## hexagonal lanthanum oxide in P3̄m1, No. 164, Ge–Ge defect pair (GeLa–GeLa), charge +1, spin 1/2, about C1 symmetry, nucleus: La with 7 O at 2.31 to 3.03 Å, 4.89 Å from the atom with the most spin
DFT-HSE06 results
remark: this charge is never the stable one; the isotropic part lacks core polarization
eigenvalue of the ¹³⁹La hyperfine interaction tensor with the smallest absolute value: 10.6 MHz
middle eigenvalue of the ¹³⁹La hyperfine interaction tensor (ordered by absolute value): 10.7 MHz
largest-magnitude principal value of the ¹³⁹La hyperfine tensor: 17.8 MHz